1. YLu5Ru4Ni2 (I4/mmm), under an applied pressure of 3 GPa: DFT-PBEsol average DOS within approximately ±0.4 eV of the Fermi level 0.521 states/eV per atom
2. Ca3RuFe2O9 (P4/mmm), lattice parameters set to Sr3RuFe2O9 values: PBEsol+SOC average DOS within approximately ±0.4 eV of the Fermi level 0.417 states/eV per atom, largest local spin magnetic moment μ_spin 2.865 μB, magnitude of the largest atomic orbital magnetic moment 0.028 μB
3. SnPbHg6Se6Te2 (Pm): TASK average DOS within approximately ±0.4 eV of the Fermi level 0.203 states/eV per atom
4. HfNi6Ge6 (P6/mmm), biaxially strained by -1.5% in the (0001) plane: DFT-r2SCAN average DOS within approximately ±0.4 eV of the Fermi level 0.558 states/eV per atom, strain energy 6.047 meV/atom, average in-plane stress (tensile positive) -5.025 GPa